{"compound": "CNb2Se", "space_group": "Imm2", "method": "PBEsol", "density [g/cm3]": 8.085, "mean nearest-neighbor separation [angstrom]": 2.359, "unit cell dimension a [angstrom]": 3.093, "b-axis lattice constant [angstrom]": 3.236, "c lattice constant [angstrom]": 11.36, "⟨dNN⟩ (Se site, 6-fold coordination) [angstrom]": 2.570}
{"compound": "BaPdAgIn2", "space_group": "I4mm", "method": "SevenNet-0 (machine-learned potential)", "elastic stiffness coefficient c44 [GPa]": 15.59, "polycrystalline Poisson's ratio ν (Hill average)": 0.393, "aggregate compressional wave velocity VP [km s⁻¹]": 3.027, "transverse acoustic velocity vT in polycrystalline form [km s⁻¹]": 1.272, "Debye temperature derived from elastic moduli [K]": 142.7}
{"compound": "HfNiP", "space_group": "Pnma", "method": "PBE", "E_form [eV atom⁻¹]": -1.07}
{"compound": "Co2Ir", "space_group": "P-3m1", "system": "biaxially strained by +1.6% in the (0001) plane, cell otherwise fixed", "method": "SevenNet-l3i5 (machine-learned potential)", "strain energy [meV atom⁻¹]": 13.04, "mean in-plane normal stress in the tension-positive convention [GPa]": 9.565}
{"compound": "GeSn", "space_group": "Pm", "method": "PBEsol", "unit cell dimension a [angstrom]": 7.501, "b-axis lattice constant [angstrom]": 4.323, "c lattice constant [angstrom]": 10.56, "density [g/cm3]": 5.566, "mean nearest-neighbor separation [angstrom]": 2.606, "β (conventional cell) [deg]": 90.10}
{"compound": "cubic perovskite SrNbO3", "space_group": "Pm-3m", "method": "AM05", "density of states within about 0.2 eV of the Fermi energy [states/eV per atom]": 0.235}
{"compound": "CdI2-type HfSe2", "system": "ε_biax = -3% in the (0001) plane", "method": "PET-OMat-S+D3(BJ) (machine-learned potential)", "remark": "without LO-TO splitting", "highest optical phonon frequency at Γ [1/cm]": 232}
{"compound": "O2S3SeTiZr", "system": "2D form, biaxially strained in plane by +4%", "method": "PET-OMat-S (machine-learned potential)", "strain energy [meV atom⁻¹]": 21.21, "average in-plane stress (tensile positive) [N/m]": 3.647}